Simulation summary

Compound	System	Method	Remark	Fermi contact term for ⁶⁹Ga [MHz]	⁶⁹Ga anisotropic hyperfine parameter b (A∥ = a + 2b) [MHz]
gallium(III) nitride	defect pair of a substitutional silicon impurity at the gallium site and a substitutional iron impurity at the gallium site, charge +1, spin 5/2, about C1 symmetry, nucleus: Ga with 4 N at 1.93 to 2.01 Å, 3.15 Å from the atom with the most spin	DD-PBE0 on HSE06 geometries	the isotropic part lacks core polarization	8.07	1.04